Simulation summary

Compound	Space group	Functional	PBEsol Reuss bulk modulus K_R at 300 K [GPa]
Hg5Mg3Zr	I4mm	PBEsol, Reuss's bound at 300 K	61.2
LaThP2	R-3m	PBEsol, Reuss's bound at 300 K	95.9
CuGe2P2	I41/amd	PBEsol, Reuss's bound at 300 K	83.9
MoNiP2	P63/mmc	PBEsol, Reuss's bound at 300 K	202.7